Simulation summary

compound	space group	system	theory	result
rhombohedral Sr3MoO6	#148	-	r2SCAN+U	magnetization M 0.00 Bohr magnetons per atom
orthorhombic ZrTi2Sn	#63	no spin	r²SCAN	average volume per atom 19.3 Å³/atom